compound; symmetry; functional; remark; result
Rb2TlErF6; P21/c; DFT-r2SCAN; 4f levels left out; "energy above hull 34 meV/atom; density 5.33 g/cm³"
Mg6RhAg; I4/mmm, no. 139; DFT-r2SCAN; -; "shear modulus 33.1 GPa; Young's modulus 83.1 GPa; Poisson ratio 0.25; density 3.87 g/cm³; hydrostatic bulk modulus 55.4 GPa; universal anisotropy index 2.1"
Ag2CdO4; I41/a; DFT-r2SCAN; -; "elastic constant (C11) 184 GPa; elastic constant (C12) 85.9 GPa; elastic constant (C13) 89.1 GPa; elastic constant (C33) 216 GPa; elastic constant (C44) 45.4 GPa; elastic constant (C66) 37.6 GPa"
Ca3Ti2O7; Cmc21; DFT-r2SCAN; -; "bulk over shear modulus 1.99; longitudinal sound speed 8.27 km/s; transverse sound speed 4.54 km/s; mean sound speed 5.06 km/s; Debye temperature 660 K; minimum lattice thermal conductivity 1.9 W/(m K)"
Ag5Ga4; Immm, no. 71; DFT-r2SCAN; -; resistivity times mean free path along worst axis 14.9 ×10⁻¹⁶ Ω m²
Cs2RbIrO4; I-4m2, no. 119; r2SCAN shifted to the HSE06 gap; -; "refractive index at 589 nm (across c) 2.28; refractive index at 589 nm (along c) 1.74"
Tl3SnV2F9; P-3m1; r2SCAN+U shifted to the HSE06 gap; -; "refractive index at long wavelengths 1.89; electronic permittivity 3.57; refractive index at 589 nm 2.02; birefringence at long wavelengths 0.003; birefringence at 589 nm 0.011; onset of direct absorption at 1 per μm 2.08 eV"
Cs2Sn(NH2)6; P-3, no. 147; r2SCAN+rVV10 shifted to the HSE06 gap; -; "refractive index at 589 nm (across c) 1.79; refractive index at 589 nm (along c) 1.74"
Co2WGa; P4/mmm; DFT-r2SCAN; -; "field gradient Vzz (Ga) -1.43 ×10²¹ V/m²; field gradient's asymmetry (Ga) 0.00; quadrupole coupling size (Ga) 5.93 MHz; highest NQR line (Ga) 2.97 MHz"
PtZr6Br15; Im-3m, no. 229; r2SCAN+rVV10; -; "plasma frequency 1.13 eV; rms Fermi velocity 1.67 ×10⁵ m/s; resistivity times mean free path 66.0 ×10⁻¹⁶ Ω m²"
Sr3TeO4Br2; Amm2, no. 38; DFT-r2SCAN; -; "mean Bader basin volume (Sr) 18.3 Å³; mean Bader basin volume (Te) 20.1 Å³; mean Bader basin volume (Br) 39.3 Å³; mean Bader basin volume (O) 15.2 Å³"
Cs2KGaP2; Ibam, no. 72; r2SCAN+rVV10; -; "electron mass (along a) 0.20 m_e; electron mass (along c) 0.27 m_e; electron mass (along b) 0.28 m_e"